ZB GaAs, W$_{\mathrm{Ga}}$ center, charge +1, spin 1, about Td symmetry, nucleus: As with 1 W at 2.46 Å and 3 Ga at 2.49 Å, 2.46 Å from the atom with the most spin, mean of 4 alike | PBEsol on HSE06 geometries (remark: the isotropic part lacks core polarization; in a test radical the isotropic part was over 25% off the all-electron value) | A$_{iso}$(⁷⁵As) -28.4 MHz | ⁷⁵As dipolar hyperfine coupling A$_{dip}$ (A∥ = A$_{iso}$ + 2A_dip) -4.03 MHz